{"formula": "NpUMn2O8", "sg": "#65", "xc": "r²SCAN+U shifted to the HSE06 gap", "calculated absorption threshold measured from the band-gap energy [eV]": 0.06, "direct absorption edge (α = 10 μm⁻¹) [eV]": 1.65, "absorption coefficient at 589 nm from direct transitions [per μm]": 16, "maximum theoretical PV efficiency for a 0.5-micrometer-thick absorber (direct absorption only) [%]": 31.5}
{"formula": "Rb4TlLa3O8", "sg": "R-3m", "xc": "r²SCAN shifted to the HSE06 gap", "calculated absorption threshold measured from the band-gap energy [eV]": 0.38, "direct absorption edge (α = 10 μm⁻¹) [eV]": 3.74, "absorption coefficient at 589 nm from direct transitions [per μm]": 0.00, "maximum theoretical PV efficiency for a 0.5-micrometer-thick absorber (direct absorption only) [%]": 6.6}
{"formula": "BiAg2Rb4As", "sg": "#38", "xc": "r²SCAN+rVV10 shifted to the HSE06 gap", "calculated absorption threshold measured from the band-gap energy [eV]": 0.54, "direct absorption edge (α = 10 μm⁻¹) [eV]": 2.29, "absorption coefficient at 589 nm from direct transitions [per μm]": 1.2, "maximum theoretical PV efficiency for a 0.5-micrometer-thick absorber (direct absorption only) [%]": 17.4}
{"formula": "SnZrSe3S", "sg": "#31", "xc": "r²SCAN+rVV10 shifted to the HSE06 gap", "calculated absorption threshold measured from the band-gap energy [eV]": 0.68, "direct absorption edge (α = 10 μm⁻¹) [eV]": 1.79, "absorption coefficient at 589 nm from direct transitions [per μm]": 14, "maximum theoretical PV efficiency for a 0.5-micrometer-thick absorber (direct absorption only) [%]": 7.4}
{"formula": "CrIn2MgF6", "sg": "#139", "xc": "r²SCAN+U shifted to the HSE06 gap", "calculated absorption threshold measured from the band-gap energy [eV]": 1.40, "direct absorption edge (α = 10 μm⁻¹) [eV]": 5.03, "absorption coefficient at 589 nm from direct transitions [per μm]": 0.00, "maximum theoretical PV efficiency for a 0.5-micrometer-thick absorber (direct absorption only) [%]": 1.3}
{"formula": "Tl3OAt", "sg": "#194", "xc": "r²SCAN+rVV10 shifted to the HSE06 gap", "calculated absorption threshold measured from the band-gap energy [eV]": 0.03, "direct absorption edge (α = 10 μm⁻¹) [eV]": 2.33, "absorption coefficient at 589 nm from direct transitions [per μm]": 4.1, "maximum theoretical PV efficiency for a 0.5-micrometer-thick absorber (direct absorption only) [%]": 28.9}
{"formula": "MnCsAs", "sg": "#129", "xc": "r²SCAN+rVV10 shifted to the HSE06 gap", "calculated absorption threshold measured from the band-gap energy [eV]": 0.15, "direct absorption edge (α = 10 μm⁻¹) [eV]": 2.46, "absorption coefficient at 589 nm from direct transitions [per μm]": 3.9, "maximum theoretical PV efficiency for a 0.5-micrometer-thick absorber (direct absorption only) [%]": 25.2}
{"formula": "Sn4CaSe5", "sg": "#71", "xc": "r²SCAN+rVV10 shifted to the HSE06 gap", "calculated absorption threshold measured from the band-gap energy [eV]": 0.27, "direct absorption edge (α = 10 μm⁻¹) [eV]": 1.26, "absorption coefficient at 589 nm from direct transitions [per μm]": 60, "maximum theoretical PV efficiency for a 0.5-micrometer-thick absorber (direct absorption only) [%]": 4.2}
{"formula": "ordered NaMgAs0.5P0.5", "sg": "#99", "xc": "r²SCAN shifted to the HSE06 gap", "calculated absorption threshold measured from the band-gap energy [eV]": 0.03, "direct absorption edge (α = 10 μm⁻¹) [eV]": 3.17, "absorption coefficient at 589 nm from direct transitions [per μm]": 1.1, "maximum theoretical PV efficiency for a 0.5-micrometer-thick absorber (direct absorption only) [%]": 19.6}
{"formula": "Ag2HgSiSe4", "sg": "I-42m", "xc": "r²SCAN+rVV10 shifted to the HSE06 gap", "calculated absorption threshold measured from the band-gap energy [eV]": 0.08, "direct absorption edge (α = 10 μm⁻¹) [eV]": 2.18, "absorption coefficient at 589 nm from direct transitions [per μm]": 9.0, "maximum theoretical PV efficiency for a 0.5-micrometer-thick absorber (direct absorption only) [%]": 27.4}
{"formula": "monoclinic GaTlSe2", "sg": "#15", "xc": "r²SCAN+rVV10 shifted to the HSE06 gap", "calculated absorption threshold measured from the band-gap energy [eV]": 0.43, "direct absorption edge (α = 10 μm⁻¹) [eV]": 3.03, "absorption coefficient at 589 nm from direct transitions [per μm]": 0.71, "maximum theoretical PV efficiency for a 0.5-micrometer-thick absorber (direct absorption only) [%]": 15.2}
{"formula": "OsTb3O7", "sg": "#63", "xc": "r²SCAN shifted to the HSE06 gap", "remark": "4f levels left out", "calculated absorption threshold measured from the band-gap energy [eV]": 0.14, "direct absorption edge (α = 10 μm⁻¹) [eV]": 2.95, "absorption coefficient at 589 nm from direct transitions [per μm]": 0.00, "maximum theoretical PV efficiency for a 0.5-micrometer-thick absorber (direct absorption only) [%]": 8.5}
{"formula": "MgKAsSe3", "sg": "#11", "xc": "r²SCAN+rVV10 shifted to the HSE06 gap", "calculated absorption threshold measured from the band-gap energy [eV]": 0.40, "direct absorption edge (α = 10 μm⁻¹) [eV]": 2.37, "absorption coefficient at 589 nm from direct transitions [per μm]": 2.6, "maximum theoretical PV efficiency for a 0.5-micrometer-thick absorber (direct absorption only) [%]": 16.8}
{"formula": "V5BiO10", "sg": "#1", "xc": "r²SCAN+U shifted to the HSE06 gap", "calculated absorption threshold measured from the band-gap energy [eV]": 0.04, "direct absorption edge (α = 10 μm⁻¹) [eV]": 1.14, "absorption coefficient at 589 nm from direct transitions [per μm]": 26, "maximum theoretical PV efficiency for a 0.5-micrometer-thick absorber (direct absorption only) [%]": 29.2}
{"formula": "Na3Bi2USe6", "sg": "C2/m", "xc": "r²SCAN+rVV10 shifted to the HSE06 gap", "calculated absorption threshold measured from the band-gap energy [eV]": 0.27, "direct absorption edge (α = 10 μm⁻¹) [eV]": 3.59, "absorption coefficient at 589 nm from direct transitions [per μm]": 8.1, "maximum theoretical PV efficiency for a 0.5-micrometer-thick absorber (direct absorption only) [%]": 26.6}
{"formula": "CuMn2P3O12", "sg": "#2", "xc": "r²SCAN+U shifted to the HSE06 gap", "calculated absorption threshold measured from the band-gap energy [eV]": 0.09, "direct absorption edge (α = 10 μm⁻¹) [eV]": 3.03, "absorption coefficient at 589 nm from direct transitions [per μm]": 0.00, "maximum theoretical PV efficiency for a 0.5-micrometer-thick absorber (direct absorption only) [%]": 9.4}